Simulation summary

a water interstitial (H2O or 2 OH) in a-InGaZnO$_{4}$ (low density, 5.53 g cm⁻³) (charge 0, as two hydroxyls, with O bonded to In at 2.14 Å, In at 2.21 Å, In at 2.26 Å, and O bonded to In at 2.14 Å, In at 2.20 Å) was studied in r2SCAN (remark: a learned potential made the glass), where its wavenumber of the highest harmonic normal mode of the defect in a frozen host equals 3718 cm^-1 and its mean q$_{Bader}$ of that O equals -1.29 e.
Within r2SCAN, O-site N in amorphous In-Zn mixed oxide ([In]:[Zn] = 1:2) (charge -1, as a nitride ion, with N bonded to Zn at 1.87 Å, Zn at 1.89 Å, Zn at 1.89 Å, Zn at 1.98 Å) (remark: a learned potential made the glass; in a larger cell the conduction band may take its electrons) is found to have a wavenumber of the highest harmonic normal mode of the defect in a frozen host of 699 cm^-1 and a net Bader charge of that nitrogen atom of -1.47 e.
Within r2SCAN, substitutional Cl at the O site in a-InGaZnO with In:Ga:Zn = 2:2:1 (charge -1, as a chloride ion, with two electrons trapped near it, with Cl bonded to In at 2.73 Å) (remark: a learned potential made the glass; in a larger cell the conduction band may take its electrons; the ion has left its site, so it's more like an interstitial near a neutral vacancy) is found to have a wavenumber of the highest harmonic normal mode of the defect in a frozen host of 178 cm^-1 and a net Bader charge of that chlorine atom of -0.72 e.